Calculated properties

| compound | case | method | result |
|---|---|---|---|
| the first transition state in the aqueous cleavage of the Sn-O bond of SnF3-OSi(OH)3 (a cluster model of a silicate of Sn) by HF | 3 further explicit waters, etchant at 1 mol/L, a path on which the metal first binds the new group; at this point: Sn-F forms | ωB97M-V/SMD//B3LYP-D4 | Wiberg bond order between the central Sn and the leaving O 0.56; partial charge on the central Sn from IAO population analysis 2.09 e; IAO partial charge of the leaving oxygen atom -1.04 e; Wiberg bond order (WBO) of the forming tin–fluorine bond 0.13 |
| the second transition state in the aqueous cleavage of the Sn-O bond of Sn(OH)3-OSn(OH)3 (a cluster model of SnO2) by HF | 6 further explicit waters, etchant at 1 mol/L, a path on which the metal first binds the new group; at this point: 2 H transfers | ωB97M-V/SMD//B3LYP-D4 | Wiberg bond order between the central Sn and the leaving O 0.33; partial charge on the central Sn from IAO population analysis 1.99 e; IAO partial charge of the leaving oxygen atom -0.75 e |
| the first intermediate in the aqueous cleavage of the Sn-O bond of Sn(OH)3-OSn(OH)3 (a cluster model of SnO2) by H3PO4 | no further explicit waters, etchant at 1 mol/L, a path on which the metal first binds the new group; at this point: with the bond whole and a new group other than water on the metal | ωB97M-V/SMD//B3LYP-D4 | Wiberg bond order between the central Sn and the leaving O 0.69; partial charge on the central Sn from IAO population analysis 2.01 e; IAO partial charge of the leaving oxygen atom -1.02 e |
| Sn(OH)₃-OSn(OH)₃ cluster model of SnO₂ at the third transition state of tin–oxygen bond scission by HF₂⁻ in water | no further explicit waters, etchant at 1 mol/L, a path on which the metal first binds the new group; at this point: H transfer | ωB97M-V/SMD//B3LYP-D4 | Wiberg bond order between the central Sn and the leaving O 0.58; partial charge on the central Sn from IAO population analysis 2.06 e; IAO partial charge of the leaving oxygen atom -0.94 e |